First-principles data

Compound; Symmetry; Case; Method; V/N [Å3/atom]
Ta2Mo4C3; C2/m; -1.6% biaxial strain in the (001) plane; MACE-MPA-0 (machine-learned potential); 13